First-principles data

Within r2SCAN, CrPt4AuP (#123) (at the lattice parameters of CrPt4CoP) is found to have a magnetic moment of 0.6 μB per atom.